DFT results

According to r2SCAN+SOC, the (101) face of Sn2Ta [I4/mcm] (10.8 Å thick film) has an E_surf of 1.06 J/m^2.
According to DFT-PBEsol, ScBN2 [P3m1] has an average volume per atom of 9.9 Å³ per atom.
According to DFT-r2SCAN, a neutral V_B center in PdPt6Ca3B2 [C2/m] (supercell of 36 atoms) has a mean radial displacement of the defect's first coordination shell (positive outward) of 0.008 angstrom and a max. displacement of host atoms of 0.147 angstrom.
At the DFT-PBEsol level, Zr3Ir2AuAl3 [P-62m] shows an incompressibility of 166 GPa.
According to PET-MAD-S 1.6 (machine-learned potential), Sc2Pd3Au4 [C2/m] has an average volume per atom of 17.0 Å³ per atom.
At the PBEsol+DMFT level, Ru2TaTi3 [P4/mmm] shows a largest local d moment surviving at long times in the paramagnet of 0.117 μ_B and an instantaneous d-shell moment (maximum over sites) of 1.590 μ_B.
At the DFT (LDA) level, the (11-20) face of Ga2In3P2Sb3 [R3m] (6.5 Å thick film) shows an electron affinity (EA) of 4.62 eV.
At the DFT-PBEsol level, the (101) face of CuNiZr4 [P4/mcc] (8.0 Å thick film) shows a calculated energy band gap of 0.00 eV.
According to SOGGA, the (110) face of InLa2Ge [Amm2] (9.4 Å thick film) has a vacuum work function of 3.24 eV.
At the DFT-HSE06 level, a Pb_Ba center (12-fold site) in Hf2BaO5 [C2/m] (substituted fraction x = 1/6) shows a calculated widest DOS gap near the Fermi level EF of 5.253 eV and a calculated HOMO-LUMO energy gap ΔEHL of 5.253 eV.
According to HISS, Al4ZnCu3La2 [P-4m2] has a density of states N(E) averaged over approximately EF ± 0.4 eV of 0.435 states/eV per atom.
At the mBEEF level, ScMg5Ca4 [P4/mmm] shows a density of states N(E) averaged over approximately EF ± 0.2 eV of 0.842 states/eV per atom.
According to DFT-HSE06, a Sb_Se center in a sheet of CrSeBr (chromium selenide bromide) (substituted fraction x = 1/12) (remark: doubtful) has an E_vac − E_VBM of 6.25 eV.
According to DFT-PBEsol, substitutional vanadium on the titanium site in ZnPd2Ti [I4/mmm] (substituted fraction x = 1/8) has a ΔE_sub of 1.24 eV.
According to r2SCAN+D3(BJ)-ATM+SOC, the (110) face of In2Zr4N [I41/amd] (7.8 Å thick film) has a vacuum work function of 3.51 eV.
According to DFT-HSE06, SrBa2Na3AsSb2 [Amm2] has an E_mix (ref. Na3Ba3AsSb2 and Na3Sr3AsSb2, both P-62m) of 1.460 meV/atom.
At the r2SCAN+SOC level, the (010) face of GaAu5Sc6 [Cmmm] (7.1 Å thick film) (remark: doubtful) shows a density of states N(E) averaged over approximately EF ± 0.2 eV of 0.776 states/eV per atom.
According to DFT-HSE06, the (110) face of CaIrO3-type CoNaF3 (5.7 Å thick film) (remark: doubtful: two programs disagree under PBEsol) has a calculated energy band gap of 4.39 eV.
At the optB88-vdW level, W substituting for Nb (site 1 of 3) in TiNb7 [I4/mmm] (1 in 28) shows a density of states N(E) averaged over approximately EF ± 0.4 eV of 1.475 states/eV per atom.
According to N12, the (10-10) surface of NiIn6Bi2 [P-62m] (6.9 Å film) has a vacuum work function of 3.85 eV.
According to DFT-HSE06, Sc2InN3 [P4/nmm] has an average volume per atom of 11.8 Å³ per atom.
According to DFT-r2SCAN, SnRh3 [Pm-3m] has an a of 3.923 angstrom.
According to DFT-r2SCAN, Sn3Rh4Sb [Pm] has an a of 5.826 angstrom, a b-axis lattice constant of 3.885 angstrom and a c of 6.588 angstrom.
At the DFT-HSE06 level, the (110) face of NiPdCo3Fe5 [P4mm] (3.8 Å thick film) (remark: doubtful: it includes the strain energy of another functional's geometry) shows an E_surf of 2.14 J/m^2.